First-principles data

## tetragonal TbCu2Ge2 (I4/mmm, no. 139)
r²SCAN results
energy of formation: -0.57 eV/atom

## monoclinic BaY2Cl8 (C2/c, no. 15)
r2SCAN+rVV10 results
energy of formation: -2.77 eV/atom

## tetragonal ordered Mg3In0.5Al0.5 (P4/mmm, no. 123)
r²SCAN results
energy of formation: -0.05 eV/atom

## tetragonal VFe5 (P4/mmm, no. 123)
r²SCAN results
energy of formation: -0.07 eV/atom

## orthorhombic CaP4O11 (Cmce, no. 64)
r²SCAN results
energy of formation: -2.48 eV/atom

## monoclinic CsRb2Tl3Br6 (C2/m, no. 12)
r2SCAN+rVV10 results
energy of formation: -1.45 eV/atom

## Zr6RhPd (R-3)
r²SCAN results
energy of formation: -0.31 eV/atom

## monoclinic Rb5CuCl6 (C2/m, no. 12)
r2SCAN+rVV10 results
energy of formation: -1.93 eV/atom

## tetragonal K5CuO2Se (P4/mmm, no. 123)
r2SCAN+rVV10 results
energy of formation: -1.26 eV/atom

## tetragonal BaAl3Si (I4mm, no. 107)
r²SCAN results
energy of formation: -0.28 eV/atom

## orthorhombic ScMgNi (Cmcm, no. 63)
r²SCAN results
energy of formation: -0.31 eV/atom

## orthorhombic Sc6RhIr5 (Cmmm, no. 65)
r²SCAN results
energy of formation: -1.12 eV/atom